Simulation summary

amorphous InGaZnO4 generated with a cooling rate of 3 K/ps, In atom (bonded to 6 O at 2.06 to 2.39 Å), defect-free, melt-quenched sample 6 by LAK on r²SCAN geometries (remark: such values missed their lab check, which had only other elements; a learned potential made the glass) → ¹¹⁵In NQCC (C_Q) 237 MHz
a-InZnO (In:Zn = 5:1), In atom (bonded to 5 O at 2.06 to 2.29 Å), defect-free, melt-quenched sample 5 by r²SCAN with semicore states (remark: such values missed their lab check, which had only other elements; a learned potential made the glass) → ¹¹⁵In NQCC (C_Q) 249 MHz
a-InGaO (In:Ga = 2:1), In atom (bonded to 5 O; 3.43 Å from the defect) at two interstitial H from a split H2 (charge 0; as one H on metal and a hydroxyl; the metals nearest to either H are In at 1.8 Å, Ga at 2.6 Å, In at 2.7 Å, In at 2.7 Å and In at 2.8 Å) by r²SCAN (remark: such values missed their lab check, which had only other elements; a learned potential made the glass) → ¹¹⁵In NQCC (C_Q) -305 MHz, electric-field-gradient (EFG) asymmetry η 0.82
amorphous multicomponent oxide with In, Ga and Zn cations in a mole ratio of 10:1:1, In atom (bonded to 5 O; 3.59 Å from the defect) at an O vacancy (charge +2; the missing O was bonded to 2 In and 1 Zn; nearest metals Zn at 2.2 Å, In at 2.3 Å, In at 2.9 Å, Ga at 3.0 Å and In at 3.6 Å) by HSE06 on r²SCAN geometries (remark: such values missed their lab check, which had only other elements; a learned potential made the glass) → ¹¹⁵In NQCC (C_Q) -164 MHz
amorphous In-Zn oxide (In:Zn = 1:3), In atom (bonded to 6 O; 3.16 Å from the defect) at an O vacancy with one H 3.5 Å away (charge -1; as H on metal; the missing O was bonded to 1 In and 3 Zn; the metals nearest to the vacant site are Zn at 1.5 Å, Zn at 2.0 Å, Zn at 2.1 Å, In at 2.1 Å and In at 3.5 Å) by HSE06 on r²SCAN geometries (remark: such values missed their lab check, which had only other elements; a learned potential made the glass; it may ionize in a larger cell; metals trap two of the electrons, and in HSE06 such forms are almost never as stable as charge +1) → ¹¹⁵In NQCC (C_Q) -359 MHz
a-InGaO (In:Ga = 1:5), In atom (with a share of the trapped electrons; neighbours O at 2.16, 2.19, 2.48 and 2.56 Å; nearest metal Ga at 2.61 Å; 1.82 Å from the defect) at an O vacancy with one H 3.2 Å away (charge -1; as H on metal; the missing O was bonded to 3 Ga; the metals nearest to the vacant site are Ga at 1.6 Å, In at 1.8 Å, Ga at 2.1 Å, Ga at 3.1 Å and Ga at 3.4 Å) by HSE06 on r²SCAN geometries (remark: such values missed their lab check, which had only other elements; a learned potential made the glass; metals trap two of the electrons, and in HSE06 such forms are almost never as stable as charge +1; the sign means little, as η is near 1) → ¹¹⁵In NQCC (C_Q) 313 MHz, electric-field-gradient (EFG) asymmetry η 0.92
amorphous multicomponent oxide with In, Ga and Zn cations in a mole ratio of 2:3:1, In atom (bonded to 5 O; to 6 O without the defect; 2.62 Å from the defect) at an O vacancy (charge 0; the missing O was bonded to 1 In and 2 Ga; nearest metals Ga at 1.7 Å, Ga at 1.8 Å, In at 2.6 Å, In at 3.2 Å and Zn at 3.5 Å) by HSE06 on r²SCAN geometries (remark: such values missed their lab check, which had only other elements; a learned potential made the glass) → ¹¹⁵In NQCC (C_Q) 360 MHz
In2O3 with an amorphous structure, In atom (bonded to 7 O; to 6 O without the defect; 3.93 Å from the defect) at an O vacancy (charge +2; the missing O was bonded to 3 In; nearest metals In at 2.3 Å, In at 2.3 Å, In at 2.6 Å, In at 3.0 Å and In at 3.5 Å) by r²SCAN (remark: such values missed their lab check, which had only other elements; a learned potential made the glass; includes a lasting rearrangement of the glass) → ¹¹⁵In NQCC (C_Q) 162 MHz, electric-field-gradient (EFG) asymmetry η 0.14
a-InZnO (In:Zn = 2:1), In atom (bonded to 6 O at 2.17 to 2.42 Å), defect-free, melt-quenched sample 7 by r²SCAN with semicore states (remark: such values missed their lab check, which had only other elements; a learned potential made the glass) → ¹¹⁵In NQCC (C_Q) -173 MHz
a-InZnO (In:Zn = 1:5), In atom (bonded to 5 O; 3.02 Å from the defect) at an O vacancy holding one H (charge +1; as H on metal; the missing O was bonded to 4 Zn; nearest metals Zn at 1.9 Å, Zn at 2.0 Å, Zn at 2.0 Å, Zn at 2.6 Å and In at 3.0 Å) by LAK on r²SCAN geometries (remark: such values missed their lab check, which had only other elements; a learned potential made the glass) → ¹¹⁵In NQCC (C_Q) -270 MHz
a-InGaO (In:Ga = 1:2), In atom (bonded to 5 O; 3.76 Å from the defect) at an O vacancy (charge +2; the missing O was bonded to 2 In and 1 Ga; nearest metals In at 2.2 Å, In at 2.3 Å, Ga at 2.8 Å, Ga at 3.3 Å and Ga at 3.5 Å) by HSE06 on r²SCAN geometries (remark: such values missed their lab check, which had only other elements; a learned potential made the glass; includes a lasting rearrangement of the glass) → ¹¹⁵In NQCC (C_Q) 217 MHz
a-InGaO (In:Ga = 3:1), In atom (bonded to 5 O; 2.76 Å from the defect) at an O vacancy (charge 0; the missing O was bonded to 3 In and 1 Ga; nearest metals In at 1.5 Å, In at 2.4 Å, Ga at 2.5 Å, In at 2.6 Å and In at 2.8 Å) by HSE06 on r²SCAN geometries (remark: such values missed their lab check, which had only other elements; a learned potential made the glass; it may ionize in a larger cell; includes a lasting rearrangement of the glass; the sign means little, as η is near 1) → ¹¹⁵In NQCC (C_Q) -145 MHz